Simulation summary

Compound & Space group & System & Method & Remark & Result & experiment \\
\hline
added hydrogen atom in amorphous WSi2 & - & in one cell, at the highest saddle of the easiest endless path, with nearby atoms Si 1.74, W 1.81, W 2.24 Å away & r2SCAN meta-GGA & a learned potential made the glass & QTAIM charge on H -0.50 e; est. partial vol. of H 2.8 Å³; largest shift in a host atom's position (one silicon atom) 0.20 Å & - \\
hydrogenated amorphous silicon carbide (SiC:H) with 42% H (modelled as Si40C44H60) & - & reaction Si-Si + HCl → Si-Cl + H-Si of one molecule with one Si-Si bond, at one 2.28 Å bond picked for a low transition state, with the attacked Si bonded to 2 C and 2 Si, and the leaving Si to 3 C and 1 Si at angles of 103°, 112° and 117° to the bond & r²SCAN on r²SCAN+rVV10 geometries & barely checked against measurements; the glass is a bond-switching model; other bonds change too; probably about 0.2 eV too low, to judge by coupled cluster on molecules & E(TS) − E(free molecule) − E(empty glass) 1.44 eV; transition-state energy above the molecule's lowest state beside the bond 0.98 eV & - \\
gaseous Ag(iPr-fmd) & - & iPr-fmd: N,N'-diisopropylformamidinato & PBE0-D3(BJ) & - & Ag-N bond length (central atom to ligand) 2.267 Å; intrinsic atomic orbital (IAO) charge of the central Ag atom 0.61 e; Q_Bader of the central Ag 0.56 e & - \\
reduced-density amorphous InGaZnO4 (ρ = 5.53 g cm⁻³) & - & Ga atom (bonded to 4 O at 1.81 to 1.87 Å), pristine, quenched model 3 & r²SCAN with semicore states & such values missed their lab check; a learned potential made the glass & C_Q(⁷¹Ga) 18.7 MHz & - \\
amorphous Al4Ca & - & melt-quenched & DFT (PBEsol) & a learned potential made the glass & minimum Ca–Ca interatomic distance 3.20 Å; min. Ca-to-Al NN distance 2.90 Å; minimum Al–Al interatomic distance 2.52 Å & - \\
gaseous TaBr5 & - & name: tantalum pentabromide & B2GP-PLYP-D3(BJ)//ωB97X-D3(BJ) & not checked against measurements & vertical IP 10.02 eV; IP_ad (cation rearranges during geometry optimization) 9.22 eV; EA_v 2.39 eV; adiabatic EA 2.62 eV; E(neutral) − E(anion) at the anion's equilibrium geometry 2.74 eV & - \\
TaAs & I4_1md, #109 & suspended 1.01 nm diameter [100]-oriented nanowire, wire stoichiometry Ta8As8, 16 atoms in the 1D unit cell, temperature 300 K, axial current flow & RPBE on rescaled r²SCAN geometries & not checked against measurements; partly reconstructed from the ideal cut & conductance in the ballistic limit (Fermi energy shifted by -0.2 eV) 3.47 G₀; conductance in the ballistic limit (Fermi energy shifted by -0.1 eV) 2.44 G₀; conductance in the ballistic limit (Fermi energy shifted by +0.1 eV) 2.43 G₀; conductance in the ballistic limit (Fermi energy shifted by +0.2 eV) 3.33 G₀ & - \\
gaseous SnCl3(OH) & - & - & PBE0-D3(BJ) & - & Sn-Cl bond length (central atom to ligand) 2.291 Å; Sn-O bond length (central atom to ligand) 1.935 Å; intrinsic atomic orbital (IAO) charge of the central Sn atom 1.46 e; Q_Bader of the central Sn 2.18 e & - \\
β-Si3N4(0001) slab capped with 6.0 NH2/nm² and 6.0 NH/nm² & - & etch step (*N)SiF3 + H2(g) → *NH + SiHF3(g) (H2 breaking the last Si-N back bond; once the site has reacted with 2 HF; the site also has a dative bond), cell area 1.50 nm² & r²SCAN+rVV10 & the reference surface relaxed to a lower form & highest occupied energy level of the slab relative to vacuum after the reaction step and removal of any gaseous product -4.27 eV; E_LUMO − E_vac of the slab (after the step, any gaseous product desorbed) -0.55 eV; outward surface dipole change per cell from before to after the step, with any gas-phase product removed 0.58 e Å & - \\
added Cu atom in a-SiCN:H (H content 21 at.%) & - & Fermi level at the middle of the band gap & DD-PBE0 on r²SCAN geometries & not checked against measurements; the glass is a bond-switching model; charge or spin leaves the guest in some cells; the guest binds to a flaw of the glass in some cells & lowest-energy charge state 0.00 e & - \\
gaseous MnCp2⁺ & - & triplet, cation of: bis(cyclopentadienyl)manganese & PBE0-D3(BJ)//ωB97X-D3(BJ) & - & electronic energy difference E(quintet) − E(triplet) 0.29 eV & - \\
Mo(NH3)F6* dissociation to Mo(NH2)F6* and H* on the Mo/N termination of β-Mo2N(001) & - & - & r²SCAN+rVV10//rev-vdW-DF2 & the same calculation in rev-vdW-DF2 missed its lab check; may include the slab's own magnetism; the barrier may be too low, as DFT didn't follow the whole path & energy barrier for the surface reaction from the adsorbed initial state 2.04 eV & - \\
decomposition of adsorbed Al(Me-amd)(C2H5)2 to surface-bound Al(Me-amd)(C2H5) and C2H5 fragments over Al/Co-terminated CoAl(110) & - & Me-amd: N,N'-dimethylacetamidinate & rev-vdW-DF2 & this method puts whole depositions too far uphill & reaction energy at infinite separation of the adsorbed species -0.46 eV & - \\
gaseous RuO(OH)2⁺ & - & doublet, cation of: dihydroxooxoruthenium & ωB97X-D3(BJ) & - & smallest ruthenium–oxygen internuclear separation (central atom to ligand) 1.596 Å; max. central atom-ligand distance d(Ru-O) 1.781 Å; smallest O–Ru–O bond angle 109 deg; largest angle subtended at Ru by two O atoms 121 deg & - \\
polar orthorhombic (Pca21) Hf0.5Zr0.5O2 with N on 3.12% of the anion sites and compensating vacancies on 1.56% of the O sites & - & (001) film at 0% biaxial strain, one quasi-random Hf16Zr16O61N2 cell & r2SCAN meta-GGA & not checked against measurements & mean static dielectric constant at fixed strain 23.4; out-of-plane static relative permittivity of the film, strain-clamped 24.7; mean optical dielectric constant 4.95; εaa(0) at fixed strain, a being the long axis 20.6; static dielectric tensor component ε22 at constant strain 24.7; polar-axis (c) static dielectric constant, strain-clamped 24.7 & - \\
TiSi2 & Fddd, #70 & site-exchange disorder, long-range order parameter S = 0.51, with 1 fully ordered and 0 fully disordered, static lattice, directionally averaged & PBEsol + Kubo-Greenwood & not checked against measurements; the lattice partly rebuilt itself on relaxing; a cell changed shape, which a film might not allow; not fully relaxed & residual (zero-temperature) resistivity 164 micro-ohm cm & - \\
TaC/o-HfO2/TaC stack in short circuit ((001)-oriented Pca2_1 film, C-terminated (111) electrodes) & - & 8 cation planes thick, rock-salt TaC strained to fit the film, single domain, polarization counted from cubic fluorite & r²SCAN+rVV10 & not checked against measurements; an electrode reconstructed; an interface reacted & zero-field OOP polarization of the mid-film geometry (ref. cubic fluorite) 63.5 μC/cm²; mid-film electric displacement 64.6 μC/cm²; mid-film ε⊥ (vs. bulk clamped to the film's in-plane lattice) -0.9 % & - \\
amorphous GaZnO_x (Ga/Zn = 2/1) & - & Ga atom (bonded to 4 O; 2.83 Å from the defect) at an O vacancy (charge +2; the missing O was bonded to 3 Ga; nearest metals Ga at 2.4 Å, Ga at 2.5 Å, Ga at 2.6 Å, Ga at 2.8 Å and Zn at 3.0 Å) & r2SCAN meta-GGA & such values missed their lab check; a learned potential made the glass; includes a lasting rearrangement of the glass & C_Q(⁷¹Ga) 20.6 MHz; quadrupole asymmetry parameter η 0.33 & - \\
gas-phase reaction TeH⁻ → Te⁻ + H & - & - & ωB97M-V//ωB97X-D3(BJ) & not checked against measurements & dissociation energy at 0 K 2.80 eV & - \\
amorphous InGaZnO_x (In/Ga/Zn molar ratio 4/1/1) & - & Zn atom (neighbours O at 1.95, 1.99, 2.01 and 2.03 Å; nearest metal In at 3.09 Å), pristine, quenched model 2 & r2SCAN meta-GGA & not checked against measurements; a learned potential made the glass & Zn 1s XPS binding energy shift (initial-state approximation) referenced to the mean of all Zn sites in the defect-free film 0.14 eV & - \\
low quartz (SiO2) & - & Na_i-Ge_Si complex, charge state +1 & r2SCAN meta-GGA & such values missed their lab check & initial-state shift in O 1s core-electron binding energy (ΔCEBE) from its perfect-crystal value, for a single atom 3.3 Å from the defect center 1.10 eV; initial-state Si 2p core-level binding-energy shift relative to the perfect crystal (single atom 3.4 Å from the defect center, lower value of the 2 inequivalent sites at that distance) 1.03 eV; initial-state Si 2p core-level binding energy shift relative to the pristine crystal for an atom 3.4 Å from the defect center (higher value of 2 inequivalent site types at that distance) 1.09 eV; initial-state shift in O 1s core-electron binding energy (ΔCEBE) from its perfect-crystal value, for a single atom 3.4 Å from the defect center 1.24 eV; initial-state shift in Si 2p core-electron binding energy (ΔCEBE) from its perfect-crystal value, for a single atom 3.9 Å from the defect center 0.66 eV; initial-state shift in O 1s core-electron binding energy (ΔCEBE) from its perfect-crystal value, for a single atom 4.0 Å from the defect center 1.17 eV & - \\
Hf0.5Zr0.5O2 in the polar orthorhombic Pca2_1 phase & - & epitaxially strained to the (001) plane of the polar phase at 0% biaxial strain, in its own lowest-energy orientation, single Hf16Zr16O64 SQS & HSE06 on r²SCAN+rVV10 geometries & not checked against measurements & ΔE vs. polar Pca21 film 0.0 meV per formula unit & - \\
(01-14)-oriented Co surface & P6_3/mmc, #194 & non-reconstructed, misoriented from the (0001) plane & RPBE on rescaled PBEsol geometries & not checked against measurements & surface energy 2.2 J m⁻² & Co (Fm-3m): mean surface energy 1.95 J/m² (solid-vapour, near melting point) \\
wurtzite AlN(0001) thin-film capacitor with its top and bottom Mo(110) electrodes shorted together & - & 10 cation planes thick, bcc Mo strained to fit the film, abrupt single-domain model, planes counted from the interface that the polarization points away from & r²SCAN+rVV10 & not checked against measurements & Bader charge averaged over the cations in cation plane 1 2.38 e; Bader charge averaged over the cations in cation plane 2 2.40 e; Bader charge averaged over the cations in cation plane 3 2.40 e; Bader charge averaged over the cations in cation plane 4 2.40 e; Bader charge averaged over the cations in cation plane 5 2.40 e; Bader charge averaged over the cations in cation plane 6 2.40 e & - \\
W & Im-3m, #229 & randomly distributed B interstitials, 12.0 for every 100 atomic sites of the perfect crystal & r²SCAN on PBEsol geometries & - & estimated relative weight of W states in the Fermi-level PDOS 98 %; estimated relative weight of B states in the Fermi-level PDOS 2 % & - \\
bilayer of MoSSe (S-Mo-Se from the bottom) midway between AbA BaB and AbA CbC stacking & - & site letters run upward through the stack, cations lowercase and anions uppercase & rev-vdW-DF2 & not checked against measurements & ΔV (top vacuum − bottom vacuum) 1383.6 mV & - \\
wurtzite Ga0.75Sc0.25N with O on 6.25% of the anion sites and compensating vacancies on 2.08% of the cation sites & - & stress-free, one quasi-random Ga35Sc12N45O3 cell & r²SCAN+rVV10 & - & mean qB(Ga) 1.66 e; mean qB(Sc) 1.91 e; mean qB(N) -1.71 e; mean qB(O) -1.34 e & - \\
Br⁻ formation from gaseous ZrClBr by electron-induced ion-pair dissociation, leaving ZrCl⁺ & - & - & r²SCAN-D4//ωB97X-D3(BJ) & not checked against measurements & thermochemical threshold Eth(0 K) 7.99 eV & - \\
shorted capacitor of monoclinic (P21/c) HfO2 (001) between Si-ended CoSi2(001) electrodes & - & 8 cation planes thick, clamped to the polar phase's lattice, twofold axis a along the polar phase's long axis, fluorite-type CoSi2 strained to fit the film, abrupt single-domain model & PBEsol with a finer k-mesh on r²SCAN+rVV10 geometries & not checked against measurements; the electrode is strained by up to 5.6% & total energy referenced to the corresponding polar-phase capacitor -36 meV per formula unit & - \\
clean (0001) facet of Ru & - & tetrakis(dimethylamido)hafnium adsorbed on a full inhibitor layer of acetylacetone (enol) (bound by Hacac → C5H7O2* + ½ H2; 2.5 per nm²), surface cell area 1.57 nm² & optB88-vdW//r²SCAN+rVV10 & not checked against measurements & molecular adsorption energy, E(surface + molecule) − E(surface) − E(molecule) -1.17 eV & - \\
zinc-blende Si0.5Ge0.5 & F-43m, #216 & F_i-Sn_Ge complex, an ordered alloy, charge +1, atom: Si with 1 F at 1.68 Å and 3 Ge at 2.37 Å, 1.7 Å from the defect & PBEsol ΔSCF on r²SCAN geometries & such values missed their lab check; one k-point can split like atoms by about 0.3 eV; the frozen core may make Si's shifts 10 to 20% too large & Si 2p binding energy shift with respect to the pristine bulk 1.17 eV & - \\
bare Cu(111) & - & C atom (bonded to 2 H and 2 C; one of 2 alike) of intact adsorbed tricarbonyl(1,3-cyclohexadiene)ruthenium, coverage 1.14 per nm² & r²SCAN ΔSCF on r²SCAN+rVV10 geometries & its lab check passed, but had no case like this; at best metastable, as a reacted form is lower; the hole is probably overscreened in this small cell; a charge-transfer final state, so the main line may lie higher & carbon 1s electron binding energy below the Fermi level after calibration against a single experimental peak 285.31 eV & - \\